First-principles data

1. Pca21-phase HfO2 with V on 12.5% and vacancies on 3.12% of the cation sites, the vacancies compensating the dopant charge, zero external stress, single Hf27V4O64 SQS cell, concerted ferroelectric switching by O migration across the cation layers via Pbcm: r2SCAN+rVV10 (remark: this method missed its lab check; real films switch at far lower fields) E_c (intrinsic, max. path slope, forward) 18.6 MV/cm, E_c (intrinsic, max. path slope, backward) 27.0 MV/cm
2. Ru(EtCp)(dmpd) adsorbed on Ru(0001) precovered with 0.6 dmpd per nm², 1.59 nm² cell, dmpd: 2,4-dimethylpentadienyl: RPBE//rev-vdW-DF2 (remark: the same calculation in rev-vdW-DF2 missed its lab check on clean surfaces) E_ads (negative if bound) 0.90 eV
3. amorphous InGaZnO4 (cooled at 270 K/ps), Ga atom (bonded to 4 O; 3.94 Å from the defect) at an O vacancy (charge 0; the missing O was bonded to 2 In and 1 Ga; nearest metals In at 1.7 Å, In at 1.8 Å, Ga at 2.4 Å, Ga at 3.5 Å and In at 3.7 Å): r2SCAN meta-GGA (remark: such values missed their lab check; a learned potential made the glass; includes a lasting rearrangement of the glass; the sign means little, as η is near 1) ⁷¹Ga quadrupolar coupling constant C_Q -9.5 MHz, quadrupole asymmetry parameter η 0.98
4. wurtzite AlN (P63mc), Ir on Al's site: HSE06 hybrid DFT zero-phonon line (ZPL) for hole capture at q = -1 3.19 eV, relaxation energy for hole capture in charge state -1 0.87 eV, mean phonon energy ħω for hole capture at q = -1 66 meV, classical NMP hole-capture barrier (initial charge state -1) 1.55 eV, emission peak energy for radiative hole capture in charge state -1 2.32 eV, emission linewidth at room temperature for hole capture by the -1 charge state 0.61 eV
5. dissociative (e,2e) reaction of gas-phase MoH5 leading to neutral MoH4 and the H⁺ ion: CCSD(T)//ωB97X-D3(BJ) (remark: not checked against measurements) reaction threshold energy from thermochemistry at 0 K 15.76 eV
6. amorphous indium-gallium oxide (3:1 In:Ga), O atom (neighbours In at 2.12 Å (which has 5 O), In at 2.17 Å (6 O), In at 2.17 Å (5 O)), pristine structure from quench run 3, 1 eV line broadening, absolute energy scale set by the measured peak of ZnO: LAK with a full core hole on r2SCAN geometries (remark: such values missed their lab check; a learned potential made the glass) O K-edge absorption onset at a cross section of 0.25 Mb 531.37 eV, center of gravity of the O K-edge absorption from 528 to 548 eV 537.96 eV, O K-edge XAS peak position (1st of 3 peaks) 532.9 eV, position of the 2nd of 3 oxygen K-edge absorption peaks 535.7 eV, photon energy at the 3rd of 3 O K-edge absorption maxima 538.6 eV
7. a single Ir adatom on Mo(110) under 1.5% of biaxial compression: DFT (PBEsol) (remark: the same calculation in r2SCAN+rVV10 missed its lab check on metal adatoms) ΔE_ads from the free atom (negative = exothermic) -8.133 eV
8. a-HfO2 with an OH site density of 6.7 sites/nm², reaction Mo(CO)6 → Mo(CO)5* + CO, A = 1.19 nm² per cell: HSE06-D3(BJ)//r2SCAN+rVV10 (remark: not checked against measurements; one patch of a glass that a learned potential made) ΔE, separated reactants → adsorbed products -0.40 eV, net reaction energy with reactants and products at infinite separation -0.12 eV, ΔE_des (gaseous product) 0.28 eV